{"compound": "tetragonal Br1 Cl5 Cs2 K1 Mo1", "space_group": "I4mm, #107", "method": "revTPSS", "largest local spin magnetic moment μ_spin [μB]": 0.810}
{"compound": "tetragonal Sn1 Ti1 V2", "space_group": "P42/mmc, #131", "system": "neutral Sn on the Ti site, 32 atoms per supercell, pure elements as reference", "method": "r²SCAN", "defect formation energy [eV]": 1.1}
{"compound": "monoclinic Ag3 Mg2 Sc3", "space_group": "C2/m, #12", "system": "neutral Sc monovacancy (next to 8 Ag and 6 Sc), 32 atoms per supercell, pure elements as reference", "method": "PET-OMat-S (machine-learned potential)", "defect formation energy [eV]": 1.5}
{"compound": "KAuTe2", "space_group": "P4/mbm", "system": "(100) surface, 4.0 Å film", "method": "HSE06", "calculated direct band gap [eV]": 1.800}
{"compound": "tetragonal Cd1 Ga2 In1 Zn2", "space_group": "P4mm, #99", "method": "r²SCAN", "remark": "doubtful", "enthalpy of mixing ΔH_mix from the P4/nmm end members ZnInGa and ZnCdGa [meV atom⁻¹]": 4.260}
{"compound": "hexagonal Ca1 Ga2 La1 Pd4(11-20)", "space_group": "P-6m2, #187", "system": "thickness t = 8.7 Å", "method": "WC", "remark": "doubtful: it includes the strain energy of another functional's geometry", "E_surf [J/m^2]": 1.3}
{"compound": "rhombohedral Bi2 S2 Te1", "space_group": "R-3m, #166", "method": "MACE-MPA-0+D3(BJ) (machine-learned potential)", "bulk modulus K [GPa]": 22}
{"compound": "tetragonal Ge3 Ni1 Pt4 Sr2", "space_group": "P-4m2, #115", "method": "HSE06", "density of electronic states g(E) within roughly 0.4 eV on either side of the Fermi level [states/eV per atom]": 0.491}
{"compound": "monoclinic Cu1 S1 Te1 Y1", "space_group": "P21/c, #14", "method": "MS1", "calculated band-gap energy [eV]": 0.8}
{"compound": "monoclinic La1 Ru1 Si2", "space_group": "P21/m, #11", "method": "HSE12s", "density of electronic states g(E) within roughly 0.4 eV on either side of the Fermi level [states/eV per atom]": 0.317}
{"compound": "tetragonal Al4 Pd1 Y5(110)", "space_group": "P4/mmm, #123", "system": "thickness t = 5.0 Å", "method": "PBEsol", "calculated band-gap energy [eV]": 0.0}
{"compound": "Ti2NbSb", "space_group": "P4/mmm", "method": "r2SCAN+SOC", "cell volume per atom [Å3/atom]": 18}
{"compound": "α-Sr2VO4", "space_group": "I4/mmm, #139", "method": "r2SCAN+rVV10", "density of electronic states g(E) within roughly 0.4 eV on either side of the Fermi level [states/eV per atom]": 0.266, "degree of spin polarisation around EF [%]": 94.72, "largest local spin magnetic moment μ_spin [μB]": 0.856}
{"compound": "CoCu3Al6", "space_group": "P3m1", "system": "(11-20) surface, 6.1 Å film", "method": "WC", "vacuum work function [eV]": 4.5}
{"compound": "Cu2ZnSnS4", "space_group": "I-4", "system": "I substituting for S, 25% I", "method": "HSE06", "calculated max. energy gap near EF [eV]": 0.840, "calculated electronic gap between occupied and empty levels [eV]": 0.000}
{"compound": "MgZnTe2", "space_group": "I-42d", "method": "PET-OMat-S (machine-learned potential)", "formation energy from the elements [eV/atom]": -0.7}
{"compound": "tetragonal Mo1 O5 V1", "space_group": "P4/n, #85", "system": "W substitutional on Mo, 1 of 4 replaced", "method": "HSE06", "remark": "doubtful", "substitution energy [eV]": -0.7}
{"compound": "tetragonal Al4 Sc1 Y3", "space_group": "P4/mmm, #123", "method": "PBEsol", "remark": "without LO-TO splitting", "highest Γ-point phonon frequency [cm⁻¹]": 268}
{"compound": "tetragonal Co1 Si1 Ta4", "space_group": "P4/mcc, #124", "method": "SevenNet-l3i5 (machine-learned potential)", "cell volume per atom [Å3/atom]": 16}
{"compound": "orthorhombic ordered ZnSe0.4Te0.6(100)", "space_group": "Imm2, #44", "system": "thickness t = 8.3 Å", "method": "rMS-RPBEl", "electron affinity χ [eV]": 3.3}
{"compound": "monoclinic Ge1 H3 K1", "space_group": "Pm, #6", "system": "Sn substitutional on Ge, 1 of 6 replaced", "method": "B1WC", "calculated max. energy gap near EF [eV]": 3.434, "calculated electronic gap between occupied and empty levels [eV]": 3.434}
{"compound": "Ga4Al4P7As", "space_group": "R3m", "system": "Si substituting for Al (site 4 of 4), 1 in 12", "method": "HSE06", "calculated max. energy gap near EF [eV]": 1.330, "calculated electronic gap between occupied and empty levels [eV]": 0.000}
{"compound": "tetragonal B2 Hf1 Ni2", "space_group": "I4/mmm, #139", "method": "r²SCAN", "length of lattice vector a [angstrom]": 3.406, "c lattice constant [angstrom]": 8.702}
{"compound": "rhombohedral Al1 Ga2 In4 P7", "space_group": "R3m, #160", "system": "neutral Al on the Ga site (site 1 of 2), 42 atoms per supercell, pure elements as reference", "method": "OFR2", "remark": "doubtful: it includes the strain energy of another functional's geometry", "defect formation energy [eV]": -0.4}